LC-ωPBE-D3(BJ)/SMD//B3LYP-D4 predicts that the aqueous cleavage of the Si-N bond of Si(OH)3-NHBH2 (a cluster model of SiBN) by F⁻ (3 further explicit waters, etchant at 1 mol/L, associative path) (remark: this method missed its lab check) has a ΔG of the reactant complex vs. separated reactants (25 °C) of 14.6 kJ/mol, a G_rel of the 1st TS (forming Si–F bond, 25 °C, zero at separated reactants) of 48.6 kJ/mol, a relative Gibbs energy of the intermediate adduct (25 °C, separated reactants taken as zero) of 39.0 kJ/mol, a G_rel of transition state 2 (H transfer and Si–N bond rupture, 25 °C, zero at the isolated reactants) of 111.2 kJ/mol and a relative free energy of the product complex (PC) at 25 °C, with the sum of the isolated reactants set to zero of -8.5 kJ/mol.

LC-ωPBE-D3(BJ)/SMD//B3LYP-D4 gives the aqueous reaction Si(OH)3-N(SiH3)2 + HF + HCl (Si–N cleavage, silicon nitride cluster model) (3 extra explicit H2O, [preassociated etchant] = 1 M, associative mechanism) (remark: this method missed its lab check) a ΔG of the reactant complex vs. separated reactants (25 °C) of 18.2 kJ/mol, a Gibbs free energy difference ΔG at 25 °C of transition state 1 (Si-F formation accompanied by H transfer) with respect to the sum of the isolated reactants of 56.1 kJ/mol, a relative Gibbs energy of the intermediate adduct (25 °C, separated reactants taken as zero) of 2.8 kJ/mol, a free energy of the second transition state (Si–N bond breaking) relative to the isolated reactants at 25 °C of 7.4 kJ/mol and a relative free energy of the product complex (PC) at 25 °C, with the sum of the isolated reactants set to zero of -37.3 kJ/mol.

LC-ωPBE-D3(BJ)/SMD//B3LYP-D4 gives Si-O bond breaking by HCl in the water-solvated Si(OSiH3)2(CH3)-OSiH3 cluster model of a low-permittivity organosilicate (direct mechanism with no adduct intermediate, 3 additional explicit waters, preformed etchant complex at 1 mol/L) (remark: this method missed its lab check) a ΔG of the reactant complex vs. separated reactants (25 °C) of 35.1 kJ/mol, a Gibbs free energy of the transition state (Si–Cl formation, Si–O cleavage, 2 H transfers) relative to the separated reactants at 25 °C of 90.2 kJ/mol and a relative free energy of the product complex (PC) at 25 °C, with the sum of the isolated reactants set to zero of 65.6 kJ/mol.

ωB97M-V/C-PCM//B3LYP-D4 gives aqueous-phase Si–N bond breaking by H3PO4 in silicon nitride modeled by the Si(NHSiH3)(OH)2-NHSiH3 cluster (3 extra explicit H2O, [etchant] = 1 M, associative pathway) (remark: this method missed its lab check) a ΔG of the reactant complex vs. separated reactants (25 °C) of 22.5 kJ/mol, a G_rel of the 1st TS (forming Si–O bond, 25 °C, zero at separated reactants) of 41.9 kJ/mol, a relative Gibbs energy of the intermediate adduct (25 °C, separated reactants taken as zero) of 5.5 kJ/mol, a free energy of the second transition state (Si–N bond breaking) relative to the isolated reactants at 25 °C of 12.3 kJ/mol and a relative free energy of the product complex (PC) at 25 °C, with the sum of the isolated reactants set to zero of -33.1 kJ/mol.